First-principles data

At the DFT-r2SCAN level, the (010) face of hafnium zirconium titanium nitride (HfZrTiN₃) (Imm2, #44) (t_film = 9.0 Å) (remark: doubtful: it includes the strain energy of another functional's geometry) shows an E_surf of 1.6 J/m².
According to HSE03, BiPO₅ (Cc, #9) has a calculated widest DOS gap near the Fermi level EF of 3.239 eV and a calculated HOMO-LUMO gap of 3.239 eV.